An Al atom (bonded to 3 Cl, and to O of the surface) of intact adsorbed AlCl3 on OH-terminated amorphous Al<sub>2</sub>O<sub>3</sub> (7.2 OH nm⁻²) (adsorbed at an areal density of 0.90/nm²) was studied in r2SCAN ΔSCF on r2SCAN+rVV10 geometries (remark: its lab check passed, but had no case like this; one small patch, and a learned potential made the glass; the surface is metastable, as it has a lower form; its calibration, in a metal, may not carry over; a bond of the surface opens), where its core-level Al 2p3/2 binding energy (from the vacuum level of the adsorbate-free surface, calibrated to one measured line) equals 80.04 eV.